DFT results

Calculations on an F atom (in F4HMoO; bonded to Mo) of the adsorbed product of the step O-MoF5* + H2O → O-MoF4(OH)* + HF (earlier: MoF6 binds at O-H and loses F as HF) on (0001)-oriented α-Al₂O₃ with its surface hydroxylated to 15.3 bridging OH per nm² (areal coverage of 0.73 per square nanometer) with r2SCAN ΔSCF on r2SCAN+rVV10 geometries (remark: not checked against measurements; the product may have lower forms) yield an initial-state part of the F 1s shift (relative to F bonded to Mo in gaseous MoF6) of -3.31 eV.